{"compound": "cristobalite-like GeSe₂", "space_group": "I4̄2d", "system": "Taᵢ", "method": "HSE06", "closest tantalum–selenium distance, charge state +3 [Å]": 2.53, "closest tantalum–selenium distance, charge state +2 [Å]": 2.45, "closest tantalum–selenium distance, charge state +1 [Å]": 2.46, "closest tantalum–selenium distance, charge state 0 [Å]": 2.49, "closest tantalum–selenium distance, charge state -2 [Å]": 2.51, "closest tantalum–selenium distance, charge state -3 [Å]": 2.51}